According to r2SCAN meta-GGA, RhSnTe (space group P21/c) has a static permittivity of 32.2. According to r2SCAN and r2SCAN+rVV10, Ag2CdSSiTe3 (space group Cm) has a static permittivity of 11.2. At the r2SCAN meta-GGA level, CuS7SnTb3 (space group P63) shows a static permittivity of 15.2. At the r2SCAN and r2SCAN+rVV10 level, In2Te4Zn (space group I-42m) shows a static permittivity of 11.8. At the r2SCAN meta-GGA level, NaS2Y (space group R-3m) shows a static permittivity of 12.2. When GaAs0.25Sb0.75 (alloy) is measured, the static permittivity is 13.6 (film, 77 K, spectral thermal emittance). At the r2SCAN and r2SCAN+rVV10 level, Ga4Sb3As (space group P-43m) shows a static permittivity of 16.4. At the r2SCAN meta-GGA level, Al2Ca2O5 (space group Fmmm) shows a static permittivity of 10.8. According to r2SCAN and HSE06, SrVTeO6 (space group P-31c) has a static permittivity of 11.9. At the r2SCAN and HSE06 level, Gd3NOSe2 (space group C2/m) shows a static permittivity of 15.9. Experiment gives Ca(Al0.5Ta0.5)O3 (alloy, perovskite, P21/c) a static permittivity of 20 (ceramic, microwave frequency). According to r2SCAN meta-GGA, Ca2AlTaO6 (space group P21/c) has a static permittivity of 21.3. At the r2SCAN and r2SCAN+rVV10 level, AlBr4Cu (space group P-42c) shows a static permittivity of 4.9. At the r2SCAN+U and HSE06 level, FeMg2NbO6 (space group R3) shows a static permittivity of 20.8.